Calculations on an O atom (bonded to 1 In and 2 Ga; 2.70 Å from the defect) at interstitial H (charge -1; as H on metal; nearest metals Ga at 1.7 Å, Ga at 1.8 Å, Ga at 2.5 Å, In at 2.8 Å and Ga at 3.2 Å) in a-InGaZnO4 (cooling rate 270 K/ps) with HSE06 on r2SCAN geometries (remark: such values missed their lab check; a learned potential made the glass; usually not the lowest form at this charge; includes a lasting rearrangement of the glass) yield an electric quadrupole coupling constant C_Q of the O-17 nucleus of 5.52 MHz.